the reaction SiH4* → SiH3* + H* on Rh(211) precovered with 5.6 Cl per nm², 1.07 nm² cell by harmonic transition-state theory on optB88-vdW//rev-vdW-DF2 (remark: the same calculation in rev-vdW-DF2 missed its lab check on clean surfaces' barriers; an adsorbed state may be short-lived; no saddle, as the path falls straight to the products) => log10 of the backward rate constant in site⁻¹ s⁻¹ at 300 °C and unit coverages -3.6
a Si dangling bond (backed by two Si and one O) with added SH near the interface of La-doped HfO2/SiO2 on Si(001), 0.4 Å into the Si from interface 4, the lower (001) face of Si against SiO2 by HSE06 (remark: one site in one model; the site was built around H, so may be tight; a lower structure may be missing; its depth differs with its charge; not checked against measurements) => SH-radical binding energy (bound if >0), q = 0 before and after binding 3.45 eV, binding energy of SH (positive for bound) referenced to the free SH radical, E_F at the valence-band maximum of Si 3.20 eV, E_bind (gas-phase SH radical reference, >0 = bound), E_F at midgap of Si 3.45 eV, SH binding energy vs. the free radical, positive when bound, E_F at the Si CBM 3.45 eV
the reaction AlH3(N(CH3)3)* → AlH3* + N(CH3)3* on Al-terminated Al3Ta(110) precovered with 5.7 I per nm², 1.4 nm² cell by harmonic transition-state theory on RPBE//rev-vdW-DF2 (remark: the layer rearranges into a higher form than its reference, and a lower one may exist; an adsorbed state may be short-lived; the surface itself rearranges; only an estimate, as no saddle converged; may be too fast, as any rise to the separated fragments isn't counted) => log10(k_f/s⁻¹) at 200 °C 5.1, log10(k_f/s⁻¹) at 300 °C 6.6, log10(k_f/s⁻¹) at 400 °C 7.7
silanol-terminated SiO2 (α-cristobalite, (101) face) with 4.9 single ≡Si–OH sites per nm², C atom (in C3H9NSi; bonded to 3 H and N; one of 2 alike) of the adsorbed product of the step O-SiMe2(NMe2)* + H → O-SiMe(NMe2)* + CH4 (earlier: SiMe2(NMe2)2 binds at O-H and loses NMe2 as HNMe2), coverage 0.61 per nm² by HSE06 ΔSCF on r2SCAN+rVV10 geometries (remark: not checked against measurements; the product may have lower forms) => C 1s core-level shift with respect to C bound to 3 H and N in gaseous bis(dimethylamino)dimethylsilane 0.19 eV